Computed values

We ran r²SCAN on a (011)-oriented Ce3B2N4 surface (space group #71) (terminated by half a layer of Ce over N) and found that its magnetization integrated within the sphere around each topmost Ce atom is 0.87 Bohr magnetons.

When the (010) surface of Ag3MgF6 (space group P21/c) (ending in half a plane of F over half a plane of F, Ag, F, AgMg, F, Ag, 2 F, 2 F and Ag) is calculated with r²SCAN, the magnetization integrated within the sphere around each topmost Ag atom is 0.49 Bohr magnetons.

We ran r²SCAN on the (111) surface plane of Ba2HoRuO6 (barium holmium ruthenium oxide) (space group #225) (terminated by half a layer of Ho over BaO3) (remark: 4f moments left out) and found that its magnetization integrated within the sphere around each topmost Ru atom is 1.41 Bohr magnetons.

We ran r²SCAN+U on a (001)-oriented Sr2MnTeO6 surface (space group #87) (terminated by half a layer of Sr over O) and found that its magnetization integrated within the sphere around each topmost Mn atom is 3.98 Bohr magnetons.